DFT results

formula; space group; system; method; remark; result
Ta6FeP2; #189; +3.38% shear deformation between [1-100] and [11-20]; vdW-DF-cx; -; N(E) within ~0.2 eV of E_F 0.685 states/eV per atom
BaSrFe2O6; #123; +4.5% shear deformation between [001] and [100]; DFT-PBEsol; -; "N(E) within ~0.2 eV of E_F 0.220 states/eV per atom; maximum atom-resolved spin moment 2.881 μ_B; strain-induced change in total energy 8.099 meV/atom; shear stress σ_s 5.030 GPa"
B3P2As; P3m1; -; DFT-r2SCAN; -; theoretical band-gap energy 1.26 eV
SnPb3STe3; P3m1; -; mBEEF; doubtful: this method may have relaxed the cell to another structure than the given one; reciprocal of the direction-averaged inverse hole effective mass 0.621 mₑ
V3HgN2; #194; -; SevenNet-0 (machine-learned potential); -; formation enthalpy -0.67 eV/atom
CdI2-type silicon(IV) sulfide; -; pressurized to 4 GPa; r²SCAN+D3(BJ); -; m_e* 0.35 mₑ
Co3Zn2B2; #65; -; DFT-PBEsol; -; atomic volume 9.6 Å³/atom
spinel nickel orthogermanate; -; -; DFT-HSE06; -; "strong-absorption onset (α = 10 μm⁻¹) 5.237 eV; R(589 nm) 10.06 %; refractive index at 589 nm 1.929; k at 589 nm 0.000; refractive index at 193 nm 2.140; k at 193 nm 0.490"
Cd3S2Se; C2/c; -; DFT-PBEsol; -; "shear modulus (VRH average) 35.26 GPa; Young's modulus (Voigt–Reuss–Hill average) 92.12 GPa; Voigt-Reuss-Hill Poisson ratio ν_VRH 0.306; longitudinal wave velocity of the polycrystalline aggregate 4.427 km/s; transverse elastic wave velocity in the polycrystal 2.339 km/s; θ_D from elastic constants 283.8 K"
Hf4RuAg3; P4/mmm; -; vdW-DF2; -; formation enthalpy -0.10 eV/atom
ScCoF6; #148; -; BEEF-vdW; -; net magnetization 0.50 Bohr magnetons per atom
CaPt2AlSn; #129; uniaxially strained by +2% along [110]; rSCAN; -; theoretical band-gap energy 0.00 eV
AgSbTe2 (silver antimony ditelluride); #65; -; DFT-PBEsol; doubtful; mean Fermi speed 8.018 10⁵ m/s
W3VSe8; P-6m2; -0.8% biaxial strain in the (10-10) plane; HSE06+D3(BJ); -; maximum atom-resolved spin moment 1.258 μ_B
Y4N3; R-3m; at 8 GPa; DFT-r2SCAN; -; N(E) within ~0.2 eV of E_F 0.237 states/eV per atom
Sb2Si3S9; P63/m; -1% biaxial strain in the (0001) plane; DD-PBE0; -; theoretical minimum direct band gap 2.851 eV
VWS3Se; #156; -; r²SCAN+D3(BJ); -; "N(E) within ~0.4 eV of E_F 0.186 states/eV per atom; spin polarization near the Fermi level -43.88 %; maximum atom-resolved spin moment 1.017 μ_B"
LaNiNb2O7Cl; #123; -; PET-OMat-S (machine-learned potential); -; atomic volume 15.3 Å³/atom
PbCdSe2; #12; -; DFT-HSE06; -; theoretical minimum direct band gap 1.731 eV
Sn3CdS4; P-43m; -; DFT-PBEsol; -; median energy of optical excitations 3.644 eV
YPt2Sn; #194; uniaxially strained by +3% along [1-100]; DFT (LDA); -; N(E) within ~0.2 eV of E_F 0.457 states/eV per atom
Ga4SbBi3; #215; -; DFT-HSE06; -; theoretical band-gap energy 0.00 eV
N3Cl; Cmc21; at 2 GPa; DFT-r2SCAN; -; m_e* 1.37 mₑ
InAlTe2; I4/mcm; -; PET-OMAD-S (machine-learned potential); -; formation enthalpy -0.35 eV/atom
Au7Pt; #139; -; PET-OMat-S (machine-learned potential); -; bulk elastic modulus 149 GPa
MnOsSi2; #4; pressurized to 6 GPa; mTASK; -; "N(E) within ~0.2 eV of E_F 0.182 states/eV per atom; spin polarization near the Fermi level -78.45 %; maximum atom-resolved spin moment 3.103 μ_B"
Sn3TiTeSe7; Cm; -; PET-MAD-S 1.6 (machine-learned potential); doubtful: it includes the strain energy of another functional's geometry; formation enthalpy -0.56 eV/atom
La2Ti2HfZrPt4; #21; -; rev-vdW-DF2; -; atomic volume 21.9 Å³/atom
K3CrO4; I-42m; -; CHGNet 0.3.0 (machine-learned potential); -; atomic volume 19.2 Å³/atom
TiTa2SnS8; #10; in the TiTa2VS8 lattice; rVV10; -; bulk elastic modulus 60 GPa
Cr6AgSe8; #148; in the Mo6AgSe8 lattice; DFT-r2SCAN; -; "mean nearest-neighbour distance 2.449 Å; average distance from the Cr site to its 9 nearest neighbors 2.507 Å"
CrMn2Co; #225; -; DFT-r2SCAN; doubtful; atomic volume 13.2 Å³/atom